H_i in amorphous InGaZnO4 generated with a cooling rate of 3 K/ps, realization no. 1 of the 168-atom cell by HSE06 (remark: a learned potential made the glass; the activation energy is too high, to judge by measurements; corrected for the glass's own relaxation) → long-range diffusion barrier relative to the most stable site, q = +1 1.48 eV